Calculated properties

| Compound | Space group | Case | Method | Remark | Result |
|---|---|---|---|---|---|
| Si | - | Co_Si, charge -1, spin 1, about Cs symmetry, nucleus: Si with 1 Co at 2.31 Å and 3 Si at 2.34 to 2.35 Å, 2.31 Å from the atom with the most spin | HSE06 | - | Voronoi spin population of the atom 0.053 electrons; PAW-sphere s spin population of the atom 0.002 electrons; p contribution to the site's PAW-sphere spin magnetisation 0.004 electrons; atomic d spin population ρ_d (PAW sphere) 0.002 electrons |
| 4H-SiC | P63mc | interstitial Si, 4H polytype, charge -1, spin 1/2, about C1 symmetry, nucleus: Si with 4 C at 1.83 to 1.90 Å, 2.76 Å from the atom with the most spin | PBEsol on HSE06 geometries | this charge is never the stable one | Voronoi spin population of the atom 0.015 electrons |
| monoclinic HfO2 | #14 | Co_i, charge 0, spin 1/2, about C1 symmetry, nucleus: Hf with 7 O at 2.10 to 2.26 Å and 1 Co at 2.75 Å, 2.75 Å from the atom with the most spin | HSE06 | - | Voronoi spin population of the atom -0.124 electrons; PAW-sphere s spin population of the atom -0.001 electrons; p contribution to the site's PAW-sphere spin magnetisation -0.002 electrons; atomic d spin population ρ_d (PAW sphere) -0.106 electrons |